Computed values

[r2SCAN] scheelite ZrGeO4, Li incorporated on the Zr sublattice (Li(Zr)), 1/8 substitution: lattice constant a = 4.871 Å, lattice constant c = 10.67 Å, mean distance from the doped site to its 8 nearest neighbours = 2.290 Å, change in volume per atom = 0.659 %
[HISS] Co4IrTa (space group F-43m, #216): largest spin moment on one atom = 2.061 μB
[HSE06+D3(BJ)] In2S3 (space group Pbam, #55), sheet, 1 monolayer: ionization potential = 7.07 eV
[PBEsol] V7Nb7Ta7C12P2 (space group P1, #1), intermediate defect pair: density of states within about 0.4 eV of the Fermi level = 0.527 states/eV per atom
[v2-sregTM] IrTaSi(110) slab (space group Pnma, #62), d_slab = 9.7 Å: computed band gap = 0.00 eV
[SevenNet-l3i5 (machine-learned potential)] InZnHf4C2 (space group P-6m2, #187), neutral Hf vacancy (V(Hf)) (site 2 of 2), 32-atom supercell, referenced to the pure elements: formation energy = 3.83 eV
[OFR2] PdScY (space group P31m, #157): density of states within about 0.4 eV of the Fermi level = 1.059 states/eV per atom
[r2SCAN+SOC] InPt8(100) slab (space group I4/mmm, #139), d_slab = 4.2 Å: work function = 5.18 eV
[PBEsol] MnSe2O5(001) slab (space group C2/c, #15), d_slab = 10.2 Å: ionization potential = 4.47 eV
[PBEsol] RaB2SnO6 (space group R-3, #148), N incorporated on the O sublattice (N(O)), 1/18 substitution: net spin moment of the cell = 1 μB, largest spin moment on one atom = 0.462 μB
[r2SCAN] NiFeHf6(100) slab (space group I4/mmm, #139), d_slab = 4.5 Å: mean distance to the nearest neighbour = 2.586 Å, distance between the film's outermost nuclei = 2.217 Å, shortest distance between two atoms = 2.434 Å
[LDA] ZnSn2O3 (space group Pmn2_1, #31): formation energy = -1.28 eV/atom